crystal, symmetry, method, result, expt.
orthorhombic ScTi3V4Mo4B8C4, Cmmm, r²SCAN, mass per unit volume 6.21 g/cm³; cohesive energy (E_coh) 6.56 eV per atom; DOS at the Fermi level 0.465 per eV per atom, -
Sr5Cd3Sb3F7, P4/nmm, r²SCAN+rVV10, mass per unit volume 5.63 g/cm³; energy relative to competing phases 37 meV/atom; cohesive energy (E_coh) 4.30 eV per atom, -
orthorhombic MgNb2O4, Pnnm, PBEsol, mass per unit volume 5.89 g/cm³; energy relative to competing phases -48 meV/atom, -
hexagonal Hf6CuSn2, P-62m, r²SCAN+rVV10, mass per unit volume 12.24 g/cm³; energy relative to competing phases -9 meV/atom; cohesive energy (E_coh) 6.03 eV per atom; DOS at the Fermi level 0.69 per eV per atom, -
tetragonal Fe8Co5B2, I41/amd, r²SCAN, mass per unit volume 7.95 g/cm³; energy relative to competing phases 11 meV/atom; cohesive energy (E_coh) 5.11 eV per atom; DOS at the Fermi level 0.34 per eV per atom, -
cubic Mn2CoH6, Fm-3m, r²SCAN, mass per unit volume 4.72 g/cm³; energy relative to competing phases 16 meV/atom; cohesive energy (E_coh) 2.87 eV per atom; DOS at the Fermi level 0.11 per eV per atom, -
Zr9O10, C2, r²SCAN, mass per unit volume 6.86 g/cm³; energy relative to competing phases 36 meV/atom; cohesive energy (E_coh) 7.19 eV per atom, -
rhombohedral ZnIn5Zr2O12, R3, r²SCAN, mass per unit volume 6.62 g/cm³; cohesive energy (E_coh) 5.18 eV per atom; DOS at the Fermi level 0.081 per eV per atom, -
cubic Co2FeAl, Fm-3m, r²SCAN, mass per unit volume 7.36 g/cm³; energy relative to competing phases -8 meV/atom; cohesive energy (E_coh) 4.82 eV per atom; DOS at the Fermi level 0.23 per eV per atom, -
wurtzite cadmium sulphide, -, r²SCAN+rVV10, mass per unit volume 4.79 g/cm³; energy relative to competing phases -395 meV/atom; cohesive energy (E_coh) 2.99 eV per atom, "density 4.82 g/cm³ (greenockite, hexagonal), cohesive energy 538 kJ/mol (heats of formation)"
hexagonal TaNiB, P-62m, r²SCAN, mass per unit volume 12.73 g/cm³; energy relative to competing phases 72 meV/atom; cohesive energy (E_coh) 6.87 eV per atom; DOS at the Fermi level 0.27 per eV per atom, -
antiferrodistortive STO, -, PBEsol, mass per unit volume 5.18 g/cm³; energy relative to competing phases -46 meV/atom, SrTiO3 (Pm-3m): density 5110 kg/m³ (298 K)
TaIr6Ga, Fm-3m, r²SCAN, mass per unit volume 20.06 g/cm³; energy relative to competing phases 90 meV/atom; cohesive energy (E_coh) 7.09 eV per atom; DOS at the Fermi level 0.64 per eV per atom, -
KYC3, Pmmn, r²SCAN, mass per unit volume 2.95 g/cm³; energy relative to competing phases 113 meV/atom; cohesive energy (E_coh) 5.71 eV per atom, -
tetragonal BeZn2P2, P42/nmc, r²SCAN, mass per unit volume 4.06 g/cm³; energy relative to competing phases 31 meV/atom; cohesive energy (E_coh) 2.97 eV per atom, -
trigonal LaCuBeSi2S7, P31, r²SCAN, mass per unit volume 3.29 g/cm³; energy relative to competing phases 110 meV/atom; cohesive energy (E_coh) 4.55 eV per atom, -
trigonal Ti3CN, P3m1, r²SCAN+rVV10, mass per unit volume 4.86 g/cm³; energy relative to competing phases 91 meV/atom; cohesive energy (E_coh) 6.72 eV per atom; DOS at the Fermi level 0.44 per eV per atom, -
tetragonal TiNi3PtAl, I4/mmm, r²SCAN, mass per unit volume 9.98 g/cm³; energy relative to competing phases 26 meV/atom; cohesive energy (E_coh) 5.31 eV per atom; DOS at the Fermi level 0.22 per eV per atom, -
tetragonal Co2Rh2Be3Si, P-4m2, r²SCAN, mass per unit volume 7.83 g/cm³; energy relative to competing phases 40 meV/atom; cohesive energy (E_coh) 5.10 eV per atom; DOS at the Fermi level 0.27 per eV per atom, -
Y3Co2Te2, P-3m1, r²SCAN+rVV10, mass per unit volume 6.28 g/cm³; energy relative to competing phases 15 meV/atom; cohesive energy (E_coh) 4.97 eV per atom; DOS at the Fermi level 0.52 per eV per atom, -
wurtzite zinc sulphide, P63mc, r²SCAN, mass per unit volume 4.13 g/cm³; energy relative to competing phases -597 meV/atom; cohesive energy (E_coh) 3.19 eV per atom, "density 4.09 g/cm³ (wurtzite 2H, X-ray density); ZnS (phase not stated): cohesive energy 3.18 eV per atom (bulk 3D crystal)"
tetragonal Ta2Ga, I4/mmm, r²SCAN, mass per unit volume 14.06 g/cm³; cohesive energy (E_coh) 6.41 eV per atom; DOS at the Fermi level 0.674 per eV per atom, -
cubic ZrNb3Re4, Im-3m, r²SCAN, mass per unit volume 13.94 g/cm³; energy relative to competing phases 31 meV/atom; cohesive energy (E_coh) 7.22 eV per atom; DOS at the Fermi level 0.57 per eV per atom, -
Ta2Mn3Ge, P63/mmc, r²SCAN, mass per unit volume 11.90 g/cm³; energy relative to competing phases -11 meV/atom; cohesive energy (E_coh) 5.14 eV per atom; DOS at the Fermi level 0.75 per eV per atom, -
monoclinic VW5B3, Cm, r²SCAN, mass per unit volume 15.43 g/cm³; energy relative to competing phases 44 meV/atom; cohesive energy (E_coh) 7.37 eV per atom; DOS at the Fermi level 0.55 per eV per atom, -
anatase (titanium dioxide), -, r²SCAN, mass per unit volume 3.88 g/cm³; energy relative to competing phases -151 meV/atom; cohesive energy (E_coh) 6.78 eV per atom, "density 3.84 g/cm³ (anatase), cohesive energy 6.5625 eV per atom (anatase, 0 K)"
Ba2YTaO6, I4/m, r²SCAN, mass per unit volume 7.05 g/cm³; energy relative to competing phases -85 meV/atom; cohesive energy (E_coh) 6.80 eV per atom, -
monoclinic Cd2GeON2, Cc, r²SCAN, mass per unit volume 6.67 g/cm³; energy relative to competing phases 53 meV/atom; cohesive energy (E_coh) 3.53 eV per atom, -
tetragonal Ta5Ga2N, I4/mmm, r²SCAN, mass per unit volume 14.04 g/cm³; energy relative to competing phases 256 meV/atom; cohesive energy (E_coh) 6.64 eV per atom; DOS at the Fermi level 0.50 per eV per atom, -
Ba2TiO4, I4/mmm, r²SCAN, mass per unit volume 5.99 g/cm³; energy relative to competing phases 17 meV/atom; cohesive energy (E_coh) 6.13 eV per atom, Ba2TiO4 (P21/c): density 5.3 g/cm³ (pycnometric)
orthorhombic ScCoNi2Be2, Cmmm, r²SCAN, mass per unit volume 5.78 g/cm³; cohesive energy (E_coh) 4.63 eV per atom; DOS at the Fermi level 0.408 per eV per atom, -
NiZnAl2, P42/mnm, r²SCAN, mass per unit volume 4.97 g/cm³; energy relative to competing phases 59 meV/atom; cohesive energy (E_coh) 3.67 eV per atom; DOS at the Fermi level 0.19 per eV per atom, -